compound, symmetry, functional, result, observed
orthorhombic BiZnO2Cl, "Pmmn, orthorhombic", r2SCAN+D4, density 6.57 g/cm³; energy above competing phases 270 meV/atom, -
iodargyrite (silver(I) iodide), -, HSE, calculated band gap 2.53 eV, "band gap 2.8 eV (wurtzite, 300 K)"
orthorhombic ThTeO4, "Pca21, orthorhombic", r2SCAN+D4, volume 14.6 Å³ per atom, -
tetragonal YSb2O4Cl, "P4/mmm, tetragonal", HSE, calculated least direct gap 2.48 eV, -